Calculated properties

formula, symmetry, system, theory, result
Pb, -, "(001) slab, with a thickness of about 7 Å", revPBE, DOS within ~0.2 eV of E_F 0.811 states/eV per atom
(110) Al2 Ga1 P4 Sc1 surface, "P4/mmm, tetragonal", film thickness 5.2 Å, r²SCAN+rVV10, DOS within ~0.2 eV of E_F 0.201 states/eV per atom
AgTiGe, -, "(10-10) film, about 12 Å thick (on the ordered crystal's own axes), with Zn for the outermost Ag", r²SCAN, DOS within ~0.2 eV of E_F 0.497 states/eV per atom; DOS spin polarization near E_F 43.94 %; maximum local spin moment 0.674 μB
(010) C5 N1 Ti6 surface, "C2/m, monoclinic", film thickness 13.5 Å, r²SCAN, DOS within ~0.2 eV of E_F 0.276 states/eV per atom